LC-ωPBE-D3(BJ)/SMD//B3LYP-D4 gives the aqueous oxidation of the Ge-Ge bond of Ge(GeH3)(OH)2-GeH3 (a cluster model of germanium) by peracetic acid with HF (3 further explicit waters, etchant at 1 mol/L, its parts already together, multistep oxidation) (remark: this method missed its lab check; no saddle was found, so a constrained structure stands in for it) a ΔG‡(TS1) vs. separated reactants (Ge–O formation, 25 °C) of 50.7 kJ/mol. r2SCAN+rVV10 predicts that a free-standing (101) film of 3 cation layers cut from tetragonal (P42/nmc) HfO2 (indexed on a 3.6 × 3.6 × 5.2 Å cell, with 4 × (O replaced by 2 F) on each face per 45 Å² cell) (remark: not checked against measurements; it may have no barrier to the lower form; only metastable) has a layer-averaged bond length for cation layer 1 (layer 1 outermost, both faces averaged) of 2.077 Å and a layer-averaged bond length for cation layer 2 (layer 1 outermost, both faces averaged) of 2.168 Å. scalar-relativistic r2SCAN gives the iron–mercury neutral-atom pair in isolation (for the lowest-energy unrestricted determinant found) a difference between the numbers of majority- and minority-spin electrons at 0.35 Å of 0.00, a difference between the numbers of majority- and minority-spin electrons at 0.4 Å of 0.00, a difference between the numbers of majority- and minority-spin electrons at 0.45 Å of 0.00, a difference between the numbers of majority- and minority-spin electrons at 0.6 Å of 0.00, a difference between the numbers of majority- and minority-spin electrons at 0.7 Å of 0.00 and a difference between the numbers of majority- and minority-spin electrons at 0.8 Å of 0.00. TASK on r2SCAN geometries gives heavily boron-doped Si$_3$Ge (P-4m2) with 12.5% germanium-site substitution (1.5×10²¹ cm⁻³) (chemically ordered alloy, periodic neutral impurities, r2SCAN lattice of the undoped host, spin-orbit coupling neglected) (remark: not checked against measurements) an energy of the conduction valley at 0.33 of the way from Γ to Z relative to the band edge (undoped host) of 0.254 eV and a change on doping in the energy of the conduction valley at 0.33 of the way from Γ to Z relative to the band edge of -0.037 eV.